DFT results

According to MVS, K3Ta2SbO9 (P-3m1) has an electron band mass of 0.89 m₀.
According to r2SCAN+D4, tetragonal RbMg4As3 (P4/mmm) has an electron band mass of 0.38 m₀.
At the rVV10 level, triclinic Ca2SnGeCl8 (P-1) shows an electron band mass of 0.73 m₀.
According to DFT (LDA), trigonal Bi2GeSb2Te7 (P-3m1) has an electron band mass of 0.15 m₀.
At the MS1 level, GaB3As3Bi (P3m1) (remark: doubtful: the gap is so narrow that the bands may be inverted) shows an electron band mass of 0.30 m₀.
According to DFT (LDA), monoclinic Cs2Sn2BrCl5 (Cm) has an electron band mass of 0.91 m₀.
At the BLYP level, triclinic Y3CuO6 (P-1) shows an electron band mass of 2.02 m₀.
At the DFT-r2SCAN level, tetragonal RbCs2TeH (P4/mmm) shows an electron band mass of 0.43 m₀.
At the DFT-PBEsol level, monoclinic Li5VO5 (C2/m) (remark: doubtful) shows an electron band mass of 1.18 m₀.
According to r2SCAN+SOC, monoclinic Cs2CaCd2S4 (C2/m) has an electron band mass of 0.31 m₀.
At the DFT-PBEsol level, triclinic Pb3PO4F3 (P1) shows an electron band mass of 0.91 m₀.
According to DFT-r2SCAN, rhombohedral Ag2InBiCl6 (R3) (remark: doubtful) has an electron band mass of 2.88 m₀.
According to DFT-PBEsol, rhombohedral Mg2Mn2S3Se (R3m) (remark: not the ground state; doubtful) has an electron band mass of 0.15 m₀.
At the TPSS level, hexagonal KBeP (P63/mmc) shows an electron band mass of 0.43 m₀.
According to DFT-r2SCAN, trigonal HgZn3Se3Te (P3m1) has an electron band mass of 0.08 m₀.
According to DFT-PBEsol, triclinic MgCdSi2Sb3P (P1) (remark: doubtful) has an electron band mass of 0.16 m₀.